Relaxed structures from a DFT study of Mn substituting for Si at the Σ5 (210)[001] symmetric tilt grain boundary in fluorite NiSi2

They can include metastable forms and reference structures, such as a clean host or a free molecule. Learned potentials proposed many of the starting structures, and made any amorphous part.

A periodic cell (MnNi84Si167), relaxed in r2SCAN with the first 42 atoms held:
252
Lattice="10.7722 0 0 5.3861 12.0437 0 0 0 25.7388" pbc="T T T"
Si 12.147 4.046 0.102
Si 4.014 4.057 0.12
Ni 2.696 5.966 0.09
Si 9.455 10.068 0.102
Si 12.093 10.079 0.12
Ni 10.775 11.988 0.09
Si 9.263 4.115 0.163
Si 6.57 10.136 0.163
Si 6.797 3.93 0.279
Si 14.876 9.952 0.279
Ni 10.621 0.058 0.409
Ni 7.928 6.08 0.409
Si 1.195 1.73 1.262
Si 4.316 1.717 1.298
Si 9.155 1.817 1.287
Si 12.395 7.739 1.298
Si 6.462 7.84 1.287
Si 9.274 7.751 1.262
Ni 6.696 1.787 1.36
Ni 4.003 7.809 1.36
Ni 10.716 3.628 1.915
Ni 8.023 9.65 1.915
Ni 5.268 3.761 1.99
Ni 13.347 9.783 1.99
Si 3.988 5.501 23.761
Si 6.817 5.533 23.784
Si 9.336 5.643 23.813
Si 12.13 5.596 23.805
Si 12.068 11.523 23.761
Si 9.437 11.618 23.805
Si 14.896 11.555 23.784
Si 6.643 11.665 23.813
Ni 5.478 3.757 24.126
Ni 10.667 3.772 24.136
Ni 7.974 9.794 24.136
Ni 13.557 9.779 24.126
Si 9.615 1.795 24.716
Si 6.922 7.817 24.716
Si 6.573 1.77 24.83
Si 3.88 7.792 24.83
Si 2.765 2.062 25.245
Si 10.844 8.084 25.245
Si 12.14 5.44 2.314
Si 3.982 5.638 2.295
Si 9.443 11.467 2.311
Si 12.064 11.662 2.292
Si 6.717 5.478 2.422
Si 9.373 5.472 2.359
Si 6.676 11.494 2.367
Si 14.801 11.493 2.423
Ni 2.694 1.209 3.015
Ni 10.779 7.229 3.009
Ni 8.157 1.212 3.217
Ni 5.454 7.243 3.224
Si 6.729 2.995 3.579
Si 9.421 9.027 3.647
Si 14.788 9.015 3.601
Si 4.005 3.028 3.686
Si 9.446 3.021 3.732
Si 12.108 3.008 3.653
Si 6.756 9.042 3.737
Si 12.088 9.044 3.692
Ni 10.74 10.885 4.144
Ni 8.099 4.842 4.193
Ni 2.653 4.861 4.159
Ni 5.399 10.863 4.203
Si 4.025 0.612 4.83
Si 9.465 6.604 4.834
Si 12.096 6.624 4.835
Si 1.373 0.603 4.858
Si 6.737 0.573 4.872
Si 9.458 0.585 4.912
Si 4.031 6.6 4.88
Si 6.769 6.599 4.901
Ni 5.408 2.383 5.444
Ni 10.815 2.392 5.494
Ni 8.142 8.395 5.496
Ni 13.447 8.398 5.488
Si 4.043 4.205 5.985
Si 6.745 4.191 5.993
Si 9.447 4.207 6.016
Si 12.148 4.211 6.045
Si 6.753 10.217 6.006
Si 9.46 10.235 6.001
Si 12.111 10.237 5.986
Si 14.804 10.209 5.994
Ni 10.787 5.991 6.635
Ni 8.094 11.989 6.597
Ni 5.388 5.967 6.668
Ni 13.46 11.999 6.683
Si 4.108 1.802 7.218
Si 6.745 7.756 7.245
Si 1.323 1.842 7.299
Si 6.725 1.767 7.283
Si 9.455 1.753 7.278
Si 12.147 7.741 7.308
Si 4.028 7.757 7.276
Si 9.457 7.769 7.269
Ni 5.387 9.566 7.737
Ni 2.766 3.608 7.752
Ni 8.095 3.583 7.758
Ni 10.812 9.592 7.764
Si 9.458 5.363 8.441
Si 6.707 11.336 8.393
Si 9.498 11.348 8.402
Si 4.071 5.346 8.507
Si 6.731 5.336 8.472
Si 12.127 5.307 8.485
Si 14.809 11.339 8.466
Si 12.142 11.375 8.504
Mn 2.765 1.074 8.96
Ni 10.759 1.056 9.034
Ni 8.078 7.147 9.035
Ni 5.422 1.14 9.097
Ni 13.494 7.153 9.091
Si 6.757 8.98 9.537
Si 6.779 2.955 9.633
Si 9.537 2.954 9.553
Si 4.074 8.972 9.636
Si 9.415 9.003 9.558
Si 12.125 8.991 9.643
Si 3.945 3.063 9.709
Ni 8.091 10.789 10.25
Ni 5.438 4.737 10.28
Ni 10.738 4.854 10.266
Ni 13.494 10.747 10.268
Si 6.715 0.436 10.944
Si 9.509 0.402 10.916
Si 4.119 0.536 10.938
Si 1.257 0.561 10.891
Si 4.033 6.463 10.938
Si 9.313 6.538 10.947
Si 12.167 6.547 10.887
Si 6.82 6.433 10.954
Ni 2.6 2.26 11.312
Ni 8.175 2.261 11.264
Ni 5.496 8.309 11.271
Ni 10.681 8.308 11.259
Si 9.254 4.228 11.834
Si 6.486 10.34 11.836
Si 12.29 4.232 11.881
Si 9.61 10.302 11.952
Si 5.326 3.952 12.371
Si 13.381 9.987 12.37
Ni 5.426 0.043 13.043
Si 9.568 1.891 13.031
Si 4.084 1.954 12.985
Si 6.707 1.976 12.975
Ni 13.46 6.079 12.959
Si 4.004 8.005 12.965
Si 6.895 7.954 13.035
Si 12.146 7.985 12.985
Si 1.258 2.098 13.131
Si 9.355 8.114 13.14
Ni 8.221 5.97 13.287
Ni 5.498 11.998 13.373
Si 9.705 4.193 14.143
Si 3.757 4.302 14.144
Si 6.884 4.294 14.136
Si 6.995 10.236 14.146
Si 14.934 10.307 14.146
Ni 12.146 4.233 14.194
Ni 9.455 10.249 14.22
Si 11.855 10.304 14.186
Ni 2.809 2.262 14.842
Ni 8.133 2.399 14.785
Ni 5.434 8.42 14.781
Ni 10.886 8.274 14.854
Si 12.173 6.394 15.145
Si 4.092 0.384 15.155
Si 6.718 0.575 15.182
Si 9.464 0.55 15.248
Si 4.017 6.596 15.165
Si 6.782 6.574 15.219
Si 1.361 0.558 15.305
Si 9.436 6.563 15.288
Ni 5.373 4.814 15.877
Ni 13.45 10.828 15.903
Ni 10.707 4.799 16.082
Ni 8.01 10.824 16.087
Si 1.366 3.024 16.454
Si 6.733 3.015 16.511
Si 4.045 9.032 16.519
Si 9.441 9.044 16.463
Si 4.066 2.994 16.551
Si 9.402 3.004 16.602
Si 6.705 9.027 16.6
Si 12.141 9.007 16.564
Ni 5.418 1.157 17.009
Ni 13.501 7.172 17.005
Ni 10.749 1.182 17.076
Ni 8.055 7.2 17.062
Si 4.055 5.412 17.696
Si 6.692 5.434 17.699
Si 12.124 5.439 17.739
Si 12.125 11.436 17.706
Si 9.431 11.46 17.741
Si 14.777 11.454 17.709
Si 9.392 5.441 17.764
Si 6.697 11.463 17.769
Ni 2.702 3.636 18.348
Ni 8.016 3.641 18.365
Ni 5.327 9.66 18.372
Ni 10.778 9.656 18.356
Si 1.337 1.837 18.866
Si 4.054 1.805 18.852
Si 6.701 1.799 18.866
Si 9.399 1.823 18.879
Si 4.009 7.818 18.864
Si 6.709 7.84 18.874
Si 12.134 7.823 18.852
Si 9.412 7.854 18.862
Ni 8.057 0.031 19.508
Ni 2.695 0.057 19.537
Ni 5.365 6.05 19.506
Ni 10.772 6.078 19.536
Si 6.702 4.266 20.136
Si 9.409 4.287 20.113
Si 12.118 4.268 20.142
Si 6.718 10.31 20.117
Si 9.423 10.29 20.146
Si 14.781 10.287 20.136
Si 4.019 4.251 20.155
Si 12.097 10.274 20.159
Ni 5.371 2.42 20.641
Ni 10.745 2.454 20.628
Ni 13.45 8.441 20.638
Ni 8.051 8.473 20.626
Si 6.725 0.644 21.309
Si 1.348 0.701 21.332
Si 9.4 0.662 21.297
Si 4.034 6.665 21.307
Si 6.705 6.683 21.295
Si 9.428 6.722 21.332
Si 4.005 0.675 21.366
Si 12.082 6.696 21.366
Ni 2.677 4.903 21.946
Ni 8.072 4.926 21.898
Ni 5.378 10.948 21.899
Ni 10.755 10.925 21.948
Si 6.743 3.057 22.424
Si 9.396 3.099 22.41
Si 6.702 9.12 22.41
Si 14.822 9.078 22.424
Si 4.041 3.051 22.509
Si 12.077 3.087 22.507
Si 9.384 9.108 22.507
Si 12.12 9.072 22.508
Ni 2.654 1.31 23.134
Ni 8.07 1.269 23.111
Ni 5.377 7.29 23.11
Ni 10.732 7.332 23.135

A periodic cell (MnNi84Si167, net moment 3.6 μB), relaxed in r2SCAN with the first 42 atoms held:
252
Lattice="10.7722 0 0 5.3861 12.0437 0 0 0 25.7388" pbc="T T T"
Si 12.147 4.046 0.102
Si 4.014 4.057 0.12
Ni 2.696 5.966 0.09
Si 9.455 10.068 0.102
Si 12.093 10.079 0.12
Ni 10.775 11.988 0.09
Si 9.263 4.115 0.163
Si 6.57 10.136 0.163
Si 6.797 3.93 0.279
Si 14.876 9.952 0.279
Ni 10.621 0.058 0.409
Ni 7.928 6.08 0.409
Si 1.195 1.73 1.262
Si 4.316 1.717 1.298
Si 9.155 1.817 1.287
Si 12.395 7.739 1.298
Si 6.462 7.84 1.287
Si 9.274 7.751 1.262
Ni 6.696 1.787 1.36
Ni 4.003 7.809 1.36
Ni 10.716 3.628 1.915
Ni 8.023 9.65 1.915
Ni 5.268 3.761 1.99
Ni 13.347 9.783 1.99
Si 3.988 5.501 23.761
Si 6.817 5.533 23.784
Si 9.336 5.643 23.813
Si 12.13 5.596 23.805
Si 12.068 11.523 23.761
Si 9.437 11.618 23.805
Si 14.896 11.555 23.784
Si 6.643 11.665 23.813
Ni 5.478 3.757 24.126
Ni 10.667 3.772 24.136
Ni 7.974 9.794 24.136
Ni 13.557 9.779 24.126
Si 9.615 1.795 24.716
Si 6.922 7.817 24.716
Si 6.573 1.77 24.83
Si 3.88 7.792 24.83
Si 2.765 2.062 25.245
Si 10.844 8.084 25.245
Si 12.144 5.443 2.309
Si 3.987 5.643 2.293
Si 9.447 11.465 2.303
Si 12.065 11.663 2.29
Si 6.722 5.473 2.423
Si 9.374 5.474 2.357
Si 6.684 11.496 2.352
Si 14.804 11.493 2.423
Ni 2.704 1.21 3.017
Ni 10.784 7.228 3.015
Ni 8.155 1.225 3.198
Ni 5.462 7.239 3.226
Si 1.348 3.015 3.645
Si 6.718 2.995 3.596
Si 9.424 9.026 3.644
Si 14.798 9.015 3.595
Si 4.011 3.033 3.695
Si 9.458 3.016 3.735
Si 6.77 9.033 3.738
Si 12.093 9.046 3.693
Ni 10.735 10.885 4.144
Ni 8.106 4.837 4.194
Ni 2.663 4.872 4.153
Ni 5.423 10.861 4.195
Si 1.395 0.586 4.841
Si 4.03 0.608 4.833
Si 6.722 0.594 4.836
Si 9.474 6.599 4.838
Si 12.108 6.632 4.839
Si 9.483 0.594 4.861
Si 4.046 6.604 4.887
Si 6.778 6.597 4.907
Ni 5.379 2.385 5.489
Ni 10.849 2.384 5.5
Ni 8.159 8.388 5.502
Ni 13.464 8.408 5.488
Si 4.038 4.223 5.994
Si 6.752 4.187 5.996
Si 9.458 4.202 6.006
Si 12.16 4.223 6.009
Si 6.785 10.217 5.997
Si 9.461 10.236 6
Si 12.113 10.242 5.982
Si 14.836 10.209 5.986
Ni 10.8 5.987 6.648
Ni 8.116 12.01 6.65
Ni 13.476 12.016 6.58
Ni 5.405 5.965 6.684
Si 9.455 1.737 7.237
Si 1.402 1.765 7.265
Si 4.071 1.768 7.298
Si 6.747 1.753 7.272
Si 6.778 7.746 7.262
Si 4.057 7.776 7.281
Si 9.466 7.771 7.285
Si 12.151 7.785 7.296
Ni 5.451 9.582 7.741
Ni 2.727 3.602 7.78
Ni 8.115 3.571 7.754
Ni 10.795 9.614 7.782
Si 14.87 11.386 8.338
Si 9.464 5.353 8.441
Si 12.137 5.373 8.448
Si 6.777 11.376 8.438
Si 12.159 11.401 8.389
Si 4.092 5.342 8.511
Si 6.746 5.319 8.486
Si 9.45 11.392 8.452
Ni 10.811 1.113 9.026
Ni 5.424 1.112 9.093
Ni 8.109 7.112 9.071
Ni 13.495 7.125 9.076
Si 9.469 2.922 9.54
Si 6.792 2.936 9.642
Si 1.365 2.962 9.57
Si 4.053 2.956 9.649
Si 6.771 8.941 9.556
Si 4.087 8.966 9.626
Si 9.447 8.98 9.585
Si 12.185 9.014 9.646
Ni 13.562 10.794 10.012
Ni 5.429 4.701 10.278
Ni 10.795 4.75 10.252
Ni 8.105 10.766 10.261
Si 6.8 0.363 10.935
Si 1.264 0.475 10.904
Si 4.124 0.499 10.897
Si 4.038 6.448 10.941
Si 9.397 6.539 10.931
Si 12.183 6.537 10.902
Si 9.512 0.314 10.969
Si 6.825 6.393 10.978
Ni 2.625 2.228 11.274
Ni 8.201 2.233 11.263
Ni 5.475 8.27 11.269
Ni 10.761 8.332 11.292
Si 9.251 4.216 11.847
Si 6.519 10.244 11.856
Si 12.292 4.231 11.966
Si 9.602 10.267 11.992
Mn 12.854 10.078 12.179
Si 5.299 3.928 12.38
Si 3.909 8.101 12.923
Si 4.113 1.891 13.004
Si 9.588 1.89 13.033
Si 6.719 1.959 12.963
Ni 13.444 6.087 12.961
Si 6.876 7.937 13.036
Ni 10.883 12.009 12.977
Si 1.257 2.051 13.138
Si 12.106 7.954 13.085
Ni 8.216 5.973 13.195
Si 9.361 8.102 13.167
Ni 5.444 11.918 13.294
Si 14.734 10.29 14.022
Si 6.884 4.294 14.121
Si 9.66 4.199 14.16
Ni 12.152 4.206 14.232
Si 3.743 4.292 14.153
Si 6.958 10.213 14.176
Ni 9.423 10.239 14.261
Si 11.807 10.248 14.302
Ni 2.802 2.215 14.839
Ni 8.129 2.391 14.782
Ni 5.386 8.417 14.761
Ni 10.814 8.23 14.935
Si 3.992 6.595 15.136
Si 4.092 0.348 15.179
Si 9.456 0.526 15.232
Si 6.702 0.575 15.194
Si 12.158 6.381 15.17
Si 6.737 6.575 15.217
Si 1.319 0.522 15.284
Si 9.376 6.526 15.299
Ni 5.363 4.798 15.871
Ni 13.425 10.831 15.917
Ni 10.685 4.783 16.083
Ni 7.977 10.813 16.106
Si 1.358 3.006 16.454
Si 4.047 2.981 16.55
Si 6.724 3.004 16.509
Si 9.393 9.034 16.511
Si 14.795 9.038 16.505
Si 9.387 2.986 16.607
Si 6.659 9.014 16.589
Si 12.119 8.998 16.59
Ni 5.403 1.153 17.025
Ni 13.49 7.169 17.009
Ni 10.735 1.169 17.073
Ni 8.004 7.183 17.067
Si 4.043 5.408 17.691
Si 6.663 5.414 17.706
Si 12.107 5.433 17.741
Si 12.111 11.435 17.727
Si 14.761 11.443 17.713
Si 9.37 5.434 17.767
Si 6.678 11.459 17.786
Si 9.412 11.457 17.752
Ni 2.689 3.634 18.347
Ni 8.004 3.631 18.368
Ni 5.312 9.651 18.375
Ni 10.761 9.654 18.372
Si 1.327 1.829 18.864
Si 4.04 1.803 18.858
Si 6.691 1.793 18.874
Si 9.389 1.814 18.881
Si 3.996 7.81 18.864
Si 6.683 7.831 18.884
Si 9.387 7.846 18.862
Si 12.121 7.816 18.863
Ni 8.049 0.026 19.52
Ni 2.685 0.054 19.549
Ni 5.346 6.039 19.515
Ni 10.755 6.075 19.536
Si 6.692 4.26 20.138
Si 9.398 4.282 20.114
Si 12.107 4.268 20.142
Si 6.707 10.304 20.117
Si 14.772 10.282 20.141
Si 4.005 4.244 20.158
Si 9.411 10.288 20.159
Si 12.088 10.27 20.167
Ni 5.361 2.417 20.645
Ni 10.739 2.451 20.626
Ni 13.442 8.436 20.644
Ni 8.039 8.467 20.628
Si 6.718 0.642 21.314
Si 1.341 0.7 21.338
Si 9.396 0.659 21.3
Si 4.024 6.661 21.311
Si 6.696 6.676 21.297
Si 9.419 6.719 21.336
Si 3.999 0.672 21.371
Si 12.072 6.692 21.365
Ni 2.668 4.901 21.949
Ni 8.066 4.923 21.9
Ni 5.374 10.945 21.901
Ni 10.751 10.923 21.955
Si 6.738 3.054 22.426
Si 9.392 3.099 22.411
Si 6.697 9.118 22.413
Si 14.817 9.075 22.425
Si 4.035 3.051 22.512
Si 12.073 3.084 22.506
Si 9.379 9.104 22.507
Si 12.116 9.07 22.513
Ni 2.651 1.31 23.137
Ni 8.068 1.269 23.112
Ni 5.374 7.289 23.112
Ni 10.73 7.331 23.136

A periodic cell (MnNi84Si167, net moment 4.2 μB), relaxed in r2SCAN with the first 42 atoms held:
252
Lattice="10.7722 0 0 5.3861 12.0437 0 0 0 25.7388" pbc="T T T"
Si 12.147 4.046 0.102
Si 4.014 4.057 0.12
Ni 2.696 5.966 0.09
Si 9.455 10.068 0.102
Si 12.093 10.079 0.12
Ni 10.775 11.988 0.09
Si 9.263 4.115 0.163
Si 6.57 10.136 0.163
Si 6.797 3.93 0.279
Si 14.876 9.952 0.279
Ni 10.621 0.058 0.409
Ni 7.928 6.08 0.409
Si 1.195 1.73 1.262
Si 4.316 1.717 1.298
Si 9.155 1.817 1.287
Si 12.395 7.739 1.298
Si 6.462 7.84 1.287
Si 9.274 7.751 1.262
Ni 6.696 1.787 1.36
Ni 4.003 7.809 1.36
Ni 10.716 3.628 1.915
Ni 8.023 9.65 1.915
Ni 5.268 3.761 1.99
Ni 13.347 9.783 1.99
Si 3.988 5.501 23.761
Si 6.817 5.533 23.784
Si 9.336 5.643 23.813
Si 12.13 5.596 23.805
Si 12.068 11.523 23.761
Si 9.437 11.618 23.805
Si 14.896 11.555 23.784
Si 6.643 11.665 23.813
Ni 5.478 3.757 24.126
Ni 10.667 3.772 24.136
Ni 7.974 9.794 24.136
Ni 13.557 9.779 24.126
Si 9.615 1.795 24.716
Si 6.922 7.817 24.716
Si 6.573 1.77 24.83
Si 3.88 7.792 24.83
Si 2.765 2.062 25.245
Si 10.844 8.084 25.245
Si 12.141 5.442 2.3
Si 3.983 5.639 2.285
Si 9.446 11.463 2.307
Si 12.059 11.66 2.288
Si 6.719 5.471 2.423
Si 9.369 5.47 2.36
Si 6.677 11.491 2.36
Si 14.797 11.494 2.423
Ni 2.701 1.204 3.015
Ni 10.781 7.227 3.011
Ni 8.143 1.212 3.217
Ni 5.455 7.234 3.217
Si 6.711 2.991 3.601
Si 12.111 3.001 3.642
Si 9.421 9.029 3.634
Si 14.793 9.01 3.595
Si 4.013 3.021 3.692
Si 9.443 3.01 3.728
Si 6.752 9.037 3.723
Si 12.088 9.047 3.691
Ni 2.659 4.859 4.131
Ni 10.735 10.884 4.149
Ni 8.096 4.834 4.199
Ni 5.404 10.854 4.197
Si 1.38 0.573 4.833
Si 4.02 0.6 4.835
Si 9.459 6.604 4.826
Si 12.112 6.624 4.82
Si 6.728 0.575 4.877
Si 9.453 0.567 4.897
Si 4.032 6.593 4.871
Si 6.763 6.592 4.901
Ni 5.378 2.375 5.487
Ni 10.821 2.359 5.482
Ni 8.135 8.403 5.467
Ni 13.459 8.399 5.482
Si 4.021 4.206 5.98
Si 6.74 4.184 6.016
Si 9.451 4.186 5.998
Si 12.135 4.205 5.97
Si 6.752 10.208 6.008
Si 9.45 10.231 5.999
Si 12.111 10.233 5.985
Si 14.82 10.2 5.998
Ni 10.802 5.978 6.616
Ni 8.091 11.998 6.642
Ni 5.377 5.953 6.667
Ni 13.469 11.98 6.67
Si 6.738 7.75 7.222
Si 9.471 7.779 7.216
Si 1.351 1.73 7.257
Si 4.052 1.748 7.282
Si 6.735 1.743 7.277
Si 9.444 1.727 7.251
Si 4.046 7.764 7.28
Si 12.139 7.778 7.282
Ni 2.672 3.569 7.728
Ni 8.118 3.557 7.755
Ni 5.41 9.583 7.761
Ni 10.795 9.609 7.764
Si 9.465 5.348 8.402
Si 12.137 5.364 8.418
Si 6.756 11.356 8.441
Si 9.426 11.372 8.438
Si 4.034 5.322 8.463
Si 6.722 5.325 8.515
Si 14.809 11.335 8.467
Si 12.155 11.354 8.492
Ni 8.114 7.131 8.929
Ni 10.78 1.085 9.037
Ni 5.398 1.081 9.068
Ni 13.478 7.14 9.07
Si 1.339 2.949 9.549
Si 9.416 8.975 9.544
Si 3.975 2.901 9.592
Si 6.754 2.928 9.613
Si 9.463 2.935 9.56
Si 6.766 8.878 9.558
Si 4.081 8.951 9.65
Si 12.13 8.995 9.642
Ni 5.303 4.601 10.18
Ni 10.818 4.741 10.228
Ni 8.086 10.752 10.247
Ni 13.501 10.751 10.273
Si 9.436 6.544 10.7
Si 6.717 0.444 10.939
Si 9.494 0.415 10.93
Si 1.242 0.456 10.928
Si 4.09 0.496 10.893
Si 4.095 6.422 10.912
Si 12.192 6.538 10.89
Mn 6.968 6.155 11.138
Ni 2.588 2.22 11.258
Ni 8.171 2.288 11.274
Ni 5.468 8.265 11.278
Ni 10.695 8.291 11.261
Si 9.031 4.426 11.795
Si 6.522 10.216 11.838
Si 12.315 4.238 11.937
Si 9.572 10.248 11.967
Si 5.313 3.978 12.338
Si 13.396 9.975 12.376
Ni 13.471 6.074 12.948
Ni 5.381 0.05 12.966
Si 9.593 1.923 13.025
Si 4.068 1.966 12.98
Si 6.686 1.99 12.973
Si 4.019 7.99 12.975
Si 12.148 7.981 12.995
Si 1.266 2.088 13.142
Si 6.841 7.899 13.062
Si 9.422 8.096 13.183
Ni 5.558 11.959 13.305
Ni 8.206 6.061 13.554
Si 9.705 4.239 14.104
Si 3.766 4.307 14.147
Si 6.857 4.315 14.147
Si 7.04 10.165 14.138
Si 14.951 10.314 14.146
Ni 12.14 4.234 14.197
Ni 9.47 10.239 14.232
Si 11.858 10.335 14.175
Ni 2.809 2.266 14.846
Ni 8.135 2.413 14.77
Ni 5.41 8.429 14.822
Ni 10.935 8.3 14.89
Si 4.092 0.38 15.153
Si 6.713 0.597 15.169
Si 9.49 0.562 15.211
Si 12.186 6.396 15.155
Si 4.013 6.598 15.183
Si 1.364 0.546 15.291
Si 6.758 6.604 15.317
Si 9.48 6.602 15.386
Ni 5.359 4.813 15.894
Ni 13.458 10.868 15.892
Ni 10.724 4.798 16.091
Ni 8.007 10.82 16.083
Si 1.373 3.023 16.465
Si 6.737 3.022 16.507
Si 9.452 9.052 16.476
Si 14.803 9.058 16.534
Si 4.059 2.996 16.56
Si 9.404 3.015 16.586
Si 6.706 9.03 16.62
Si 12.171 9.043 16.586
Ni 5.418 1.162 17.005
Ni 13.501 7.182 17.023
Ni 10.754 1.188 17.062
Ni 8.064 7.225 17.128
Si 4.047 5.416 17.712
Si 6.698 5.441 17.706
Si 9.432 11.467 17.74
Si 12.132 11.452 17.705
Si 14.78 11.472 17.707
Si 9.398 5.443 17.771
Si 12.132 5.441 17.753
Si 6.698 11.468 17.766
Ni 2.704 3.636 18.362
Ni 8.019 3.646 18.362
Ni 5.323 9.673 18.38
Ni 10.786 9.671 18.364
Si 1.336 1.839 18.864
Si 4.056 1.806 18.853
Si 6.703 1.805 18.863
Si 9.403 1.828 18.869
Si 4.014 7.825 18.874
Si 12.131 7.829 18.86
Si 6.704 7.858 18.906
Si 9.427 7.871 18.896
Ni 8.06 0.039 19.51
Ni 2.694 0.06 19.536
Ni 5.368 6.055 19.511
Ni 10.776 6.079 19.544
Si 6.706 4.268 20.137
Si 9.409 4.289 20.116
Si 12.118 4.27 20.148
Si 6.72 10.314 20.122
Si 14.778 10.296 20.143
Si 4.022 4.255 20.162
Si 9.425 10.297 20.15
Si 12.103 10.283 20.165
Ni 5.374 2.422 20.64
Ni 10.744 2.454 20.625
Ni 13.45 8.445 20.643
Ni 8.055 8.485 20.647
Si 6.728 0.648 21.31
Si 1.348 0.703 21.332
Si 9.4 0.666 21.299
Si 4.031 6.667 21.31
Si 6.711 6.686 21.3
Si 9.427 6.724 21.336
Si 4.005 0.678 21.366
Si 12.087 6.698 21.371
Ni 2.678 4.903 21.95
Ni 8.073 4.927 21.901
Ni 5.378 10.952 21.901
Ni 10.757 10.929 21.95
Si 6.743 3.058 22.425
Si 9.396 3.099 22.41
Si 6.699 9.125 22.417
Si 14.823 9.081 22.427
Si 4.042 3.051 22.509
Si 12.077 3.087 22.507
Si 9.388 9.113 22.515
Si 12.119 9.075 22.511
Ni 2.653 1.31 23.134
Ni 8.07 1.27 23.112
Ni 5.376 7.291 23.11
Ni 10.734 7.333 23.136
